Calculated properties

1. transition state of the gas-phase protolysis MoO2Br2 + (CH3)3CNH2 → MoO2((CH3)3CNH)Br + HBr, reaction path with spin multiplicity 1: ωB97X-D3(BJ) H-Br distance (forming bond) 1.62 Å, H-Br Mayer bond order (forming bond) 0.69
2. dissociative electron ionisation of an isolated GeHI3 molecule giving neutral GeHI2, I⁺ and 2 outgoing electrons: PBE0-D3(BJ)//ωB97X-D3(BJ) (remark: not checked against measurements) thermochemical threshold energy at 0 K 12.89 eV
3. the gas-phase ion-pair formation e⁻ + POBr3 → POBr2⁺ + Br⁻ + e⁻: r2SCAN-D4//ωB97X-D3(BJ) (remark: not checked against measurements) thermochemical threshold energy at 0 K 8.13 eV
4. MgAl2 (space group I41/amd): r²SCAN (remark: not checked against measurements) Fermi surface area summed over both spins 40.2 Å⁻², mean Fermi velocity 12.3 ×10⁵ m/s, density of states at the Fermi level 0.385 states/(eV atom)
5. a 3-atom W cluster on Ag(111): r2SCAN+rVV10 (remark: this method missed its lab check; reactions weren't searched for, so a lower one may exist) energy of a form that breaks surface bonds, relative to the lowest intact form -1.17 eV
6. gaseous Zr(OMe)4, name: tetramethoxozirconium: ωB97M-V without VV10//ωB97X-D3(BJ) (remark: not checked against measurements) mean static electronic polarizability 17.0 Å³
7. gaseous RhCp(C2H4)2: PBE0-D3(BJ) dipole moment 0.77 D, HOMO energy -5.74 eV, calculated HOMO-LUMO gap 5.27 eV, zero-point energy 507.7 kJ/mol, standard entropy at 298 K 428 J/(mol K), harmonic wavenumber of the strongest infrared band 807 cm-1
8. polar orthorhombic (Pca21) HfO2 with Er on 12.5% of the cation sites and compensating vacancies on 3.12% of the O sites, stress-free, one Hf28Er4O62 SQS, most favourable unconstrained ferroelectric reversal path identified in a cell of 32 f.u.: r2SCAN+rVV10 (remark: 4f levels left out) volume per cation site (at the transition state) 33.74 Å³, calculated band gap (at the transition state) 4.51 eV
9. reaction AlH(NCO)(g) + e⁻ → AlH⁻(g) + NCO(g): CCSD(T)//ωB97X-D3(BJ) (remark: not checked against measurements) thermochemical threshold energy at 0 K 3.58 eV
10. β-silicon nitride (space group P63/m), substitutional magnesium impurity at the silicon site paired with a silicon-on-nitrogen antisite defect, defect charge -2, near-Cs geometry, strictly C1: r²SCAN (remark: further local modes may be missing) mean distance from Mg to 3 N neighbours (for the defect's Mg) 1.918 Å, net spin moment 1 μB
11. elementary step Al(C2H5)Cl* → Al(C2H5)* + Cl* at the Al/Ni-terminated (110) surface of NiAl: r2SCAN+rVV10//rev-vdW-DF2 (remark: the same calculation in rev-vdW-DF2 missed its lab check; no saddle was found on the path) energy of the proposed path's top above the adsorbed reactant 0.39 eV
12. vacancy left by a missing La atom in the La-terminated (100) surface of C15 Al2La, unreconstructed, termination with the lowest surface energy: RPBE (remark: not checked against measurements; uses lower magnetic states in which it wasn't relaxed; this ideal face wouldn't be stable in equilibrium) effective formation energy (against the bulk, stoichiometric crystal at 300 °C) 0.08 eV
13. aqueous [CrF4]²⁻, square planar, quintet: ωB97M-V/SMD//B3LYP-D4 with no outer waters intrinsic atomic orbital charge on Cr 1.23 e, mean intrinsic atomic orbital charge per F ligand -0.81 e, spin population on Cr 3.87
14. silicon-rich hydrogenated amorphous silicon nitride (SiN:H) with 13% H (modelled as Si52N56H16), reaction Si-Si + HF → Si-F + H-Si of one molecule with one Si-Si bond, at one 2.56 Å bond picked for a low transition state, with the attacked Si bonded to 1 H, 2 N and 1 Si, and the leaving Si to 1 N and 3 Si at angles of 89°, 118° and 126° to the bond: r2SCAN+rVV10 (remark: the glass is a bond-switching model) zero-point correction to the energy of the molecule beside the bond before it reacts (relative to the free gas and the empty glass) 0.06 eV, zero-point correction to the reaction energy (from the free gas and the empty glass) 0.06 eV
15. amorphous InGaO_x (In/Ga = 3/1), O atom (bonded to 2 In and 1 Ga; 2.80 Å from the defect) at interstitial H (charge -1; as H on metal; nearest metals In at 1.8 Å, In at 2.0 Å, Ga at 2.8 Å, In at 3.0 Å and Ga at 3.7 Å): LAK on r2SCAN geometries (remark: such values missed their lab check; a learned potential made the glass; usually not the lowest form at this charge) quadrupole coupling C_Q of ¹⁷O 4.27 MHz
16. F doping on the O site in an amorphous HfO2 capacitor stack with Pt(111) electrodes on both sides, 2.7 Å from the outermost atomic plane of the electrode at interface 1, coordinated by 2 Hf and 1 Pt, 9.9×10¹³ cm⁻²: LAK (remark: one site in one model; run without spin) number of Bader electrons that the electrode gains from the defect 0.47, Bader charge of the F atom -0.81 e